DFT results

Pd5InSi [P4/mmm]
functional: r2SCAN meta-GGA
interband ε2 (3 eV): 9.5
interband ε2 (5 eV): 4.8

Ba₂MgCu₃As₄ [P4̄m2]
functional: r2SCAN meta-GGA
interband ε2 (3 eV): 14
interband ε2 (5 eV): 8.8

Nb₄SnC₂Sb [P6̄m2]
functional: r2SCAN meta-GGA
interband ε2 (0.5 eV): 56
interband ε2 (0.75 eV): 42
interband ε2 (1 eV): 43
interband ε2 (1.25 eV): 34
interband ε2 (1.5 eV): 29
interband ε2 (2 eV): 19

RhPtSb₂ [P3̄m1]
functional: r2SCAN meta-GGA
interband ε2 (0.5 eV): 48
interband ε2 (0.75 eV): 34
interband ε2 (1 eV): 26
interband ε2 (1.25 eV): 25
interband ε2 (1.5 eV): 21
interband ε2 (2 eV): 15

HfVIr [Imma]
functional: r2SCAN meta-GGA
interband ε2 (3 eV): 20
interband ε2 (5 eV): 11

MgAuZn [P6̄2m]
functional: r2SCAN meta-GGA
interband ε2 (3 eV): 4.1
interband ε2 (5 eV): 2.7

LaYRhGe [Amm2]
functional: r2SCAN meta-GGA
interband ε2 (3 eV): 12
interband ε2 (5 eV): 7.9

Sc₃Ga [Immm]
functional: r2SCAN meta-GGA
interband ε2 (3 eV): 12
interband ε2 (5 eV): 6.3

LaNiCuAs2 [I-4m2]
functional: r2SCAN meta-GGA
interband ε2 (3 eV): 10
interband ε2 (5 eV): 9.3

CaScAl [P6₃/mmc]
functional: r2SCAN meta-GGA
interband ε2 (0.5 eV): 26
interband ε2 (0.75 eV): 39
interband ε2 (1 eV): 51
interband ε2 (1.25 eV): 38
interband ε2 (1.5 eV): 25
interband ε2 (2 eV): 16

LaNi₂Ir [R3̄m]
functional: r2SCAN meta-GGA
interband ε2 (3 eV): 16
interband ε2 (5 eV): 7.2

Pt3In2Sn2 [C2/m]
functional: r2SCAN meta-GGA
interband ε2 (3 eV): 13
interband ε2 (5 eV): 8.8

Ti2Pd3Cu3 [R32]
functional: r2SCAN meta-GGA
interband ε2 (0.5 eV): 18
interband ε2 (0.75 eV): 2.2
interband ε2 (1 eV): 9.8
interband ε2 (1.25 eV): 23
interband ε2 (1.5 eV): 32
interband ε2 (2 eV): 24

TiH₂Te₂ [C2/m]
functional: r2SCAN+rVV10
interband ε2 (3 eV): 5.3
interband ε2 (5 eV): 3.7

Ti₂Fe₂Co₂InAl [P4̄m2]
functional: r2SCAN meta-GGA
interband ε2 (0.5 eV): 92
interband ε2 (0.75 eV): 49
interband ε2 (1 eV): 35
interband ε2 (1.25 eV): 26
interband ε2 (1.5 eV): 18
interband ε2 (2 eV): 17

Y₄AuGaO [Cmcm]
functional: r2SCAN meta-GGA
interband ε2 (3 eV): 9.9
interband ε2 (5 eV): 4.3

Ag₅Al₇ [Pmm2]
functional: r2SCAN meta-GGA
interband ε2 (0.5 eV): 198
interband ε2 (0.75 eV): 117
interband ε2 (1 eV): 74
interband ε2 (1.25 eV): 52
interband ε2 (1.5 eV): 37
interband ε2 (2 eV): 23

Ac3Bi2Te [Immm]
functional: r2SCAN+rVV10
interband ε2 (3 eV): 9.8
interband ε2 (5 eV): 11

YSb₃ [Pmm2]
functional: r2SCAN+rVV10
interband ε2 (0.5 eV): 57
interband ε2 (0.75 eV): 48
interband ε2 (1 eV): 41
interband ε2 (1.25 eV): 29
interband ε2 (1.5 eV): 24
interband ε2 (2 eV): 28

Au₂AlSn₂ [Cmc2₁]
functional: r2SCAN meta-GGA
interband ε2 (0.5 eV): 74
interband ε2 (0.75 eV): 45
interband ε2 (1 eV): 34
interband ε2 (1.25 eV): 44
interband ε2 (1.5 eV): 37
interband ε2 (2 eV): 22

CaPtAuIn₂ [P4/nmm]
functional: r2SCAN meta-GGA
interband ε2 (3 eV): 5.2
interband ε2 (5 eV): 5.2

CaScNi₂Al₄ [Amm2]
functional: r2SCAN meta-GGA
interband ε2 (0.5 eV): 71
interband ε2 (0.75 eV): 35
interband ε2 (1 eV): 25
interband ε2 (1.25 eV): 22
interband ε2 (1.5 eV): 19
interband ε2 (2 eV): 19

Nowotny phase Nb₅Si₃N
functional: r2SCAN meta-GGA
interband ε2 (3 eV): 15
interband ε2 (5 eV): 13

FeNi2 [Immm]
functional: r2SCAN meta-GGA
interband ε2 (3 eV): 14
interband ε2 (5 eV): 4.9